{"formula": "C₂H₅/HfSi(210) adsorption system (Si-terminated surface, crystal axes chosen so that b < c < a)", "xc": "rev-vdW-DF2", "net Bader charge on the adsorbate [e]": -0.64, "work function change on adsorption (one adsorbate per 1.07 nm²) [eV]": -0.39, "highest harmonic wavenumber of the adsorbate [cm-1]": 3002}
{"formula": "PH₃ on β-Si₃N₄(101̄0) with surface coverages of 4.5 NH₂/nm² and 4.5 NH/nm²", "case": "associative (non-dissociative) adsorption at 0.76 nm⁻²", "xc": "r2SCAN+rVV10", "net Bader charge on the adsorbate [e]": 0.00, "vacuum level shift on adsorption [eV]": 0.03}